{"compound": "Co2MgO4", "space_group": "Pmmn", "method": "DFT-LDA", "effective mass of electrons [m_e]": 0.93}